Computed values

Q: What does HSE06 hybrid DFT give for Pt7Rh4Ru in P-3m1?
A: The C33 is 427.5 GPa, the C44 is 65.96 GPa and the Hill-averaged Poisson ratio is 0.385.